crystal	system	method	mean Bader charge of Zr [e]	mean Bader charge of O [e]
polar orthorhombic (Pca21) ZrO2	clamped to the polar phase's (011) plane at +2% biaxial strain, in its own lowest orientation	r2SCAN+rVV10	2.69	-1.35